Calculated properties

Calculations on CB electrons in Sr2PN3 in Cmce with HSE06 with spin–orbit coupling yield a (PF/τ)_max (300 K) of 7.6 ×10¹⁰ W/(m K² s), a (PF/τ)_max (600 K) of 23 ×10¹⁰ W/(m K² s) and a (PF/τ)_max (900 K) of 39 ×10¹⁰ W/(m K² s).
Calculations on CB electrons in BaSrAuSb in F-43m with r²SCAN with spin–orbit coupling (remark: The undoped crystal's own electrons and holes change the coefficient by 10 μV/K or more up to 10¹⁹ per cm³ at 900 K, and the second set's often at heavier doping and lower temperature too. Those values hang on the gap, and on giving electrons and holes the same relaxation time. r2SCAN usually makes a gap too narrow. HSE06 gives these bands a gap of 0.85 eV) yield a (PF/τ)_max (300 K) of 25 ×10¹⁰ W/(m K² s), a (PF/τ)_max (600 K) of 78 ×10¹⁰ W/(m K² s) and a (PF/τ)_max (900 K) of 120 ×10¹⁰ W/(m K² s).
With r²SCAN with spin–orbit coupling, we obtain for CaZnPb in P63mc (remark: The undoped crystal's own electrons and holes change the coefficient by 10 μV/K or more up to 10²⁰ per cm³ at 300 K, up to 10²⁰ at 600 K and up to 10²¹ at 900 K, and the second set's often at heavier doping and lower temperature too. Those values, of which some even have their sign reversed, hang on the overlap, and on giving electrons and holes the same relaxation time. r2SCAN can close a real gap. HSE06 gives these bands no gap) a S (undoped, 300 K) of -30 μV/K, a S (undoped, 600 K) of -54 μV/K and a S (undoped, 900 K) of -66 μV/K.
Calculations on La2TiVO6 in P21/c (for T = 300 K) with r²SCAN+U yield an a-axis lattice thermal conductivity of 5.1 W/m·K, a phonon thermal conductivity along b of 4.1 W/m·K and a κ_L,c of 5.4 W/m·K.